DFT results

Within r2SCAN, Fe3Sn (Pm-3m, #221) is found to have an E_f of 0.10 eV/atom. A helium interstitial (He_i) in Pt4Y3 (R-3, #148) was studied in MS2, where its net cell magnetic moment change ΔM for one added He atom equals 0.00 μ_B. Experiment gives O3SeSr (phase not stated) a formation enthalpy of -1051.8 kJ/mol (298.15 K, reaction calorimetry). Within r²SCAN+rVV10, O3SeSr (Pnma, #62) is found to have an E_f of -2.11 eV/atom. Ca2SnTe3 (P-3m1, #164) was studied in r²SCAN+rVV10, where its net magnetic moment μ equals 0.00 μB per atom. the AgCa3Si3(20-1) surface (C2/m, #12) was studied in r2SCAN (remark: on (20−1), next to Ca and Si, at a higher saddle than the lowest, with the bond at 1.26 Å), where its ETS for N2 dissociation in r2SCAN equals 0.90 eV. NiPtSi4 (P4/mmm, #123) was studied in r2SCAN, where its E_f equals -0.36 eV/atom. Within r2SCAN, Co6Fe5Ga (Immm, #71) is found to have an E_f of -0.23 eV/atom. ordered Mg0.5Cd0.5Te (I-42d, #122) was studied in r2SCAN, where its E_f equals -0.81 eV/atom.